Calculations on cubic TlLa₆Te₈ (space group Fm3̄m) with r2SCAN+rVV10 yield a calculated density of 6.35 g/cc, an energy above the lowest-energy combination of other phases of 78 meV per atom, an E_coh per atom of 4.86 eV atom⁻¹ and an electronic DOS g(EF) of 0.33 per eV per atom.
Calculations on trigonal ScHfIrPtSb₂ (space group P3m1) with r2SCAN+rVV10 yield a calculated density of 11.32 g/cc, an energy above the lowest-energy combination of other phases of 8 meV per atom and an E_coh per atom of 6.19 eV atom⁻¹.
With r2SCAN+rVV10, we obtain for rhombohedral perovskite HgTiO₃ (space group R3c) a calculated density of 8.64 g/cc, an energy above the lowest-energy combination of other phases of 50 meV per atom and an E_coh per atom of 5.00 eV atom⁻¹.
Calculations on MgGeN2 (space group Pca21) with DFT-r2SCAN yield a calculated density of 4.42 g/cc, an energy above the lowest-energy combination of other phases of 15 meV per atom and an E_coh per atom of 4.51 eV atom⁻¹. Measurements on MgGeN2 (Pna21) find a density of 4.41 g/cm³ (X-ray density, X-ray powder diffraction).